Computed values

r2SCAN+rVV10 predicts that a-Ge0.41As0.28Te0.31 (remark: a learned potential made the glass; this method failed its lab check; its conductivities tend to be low) has a thermal conductivity (Allen-Feldman, 300 K) of 0.180 W m-1 K-1 and a heat diffusivity at 300 K of 0.127 mm²/s.

r2SCAN predicts that a-In0.85Sn0.1Ga0.05O1.55 (remark: a learned potential made the glass) has a DC dielectric constant of 15.353.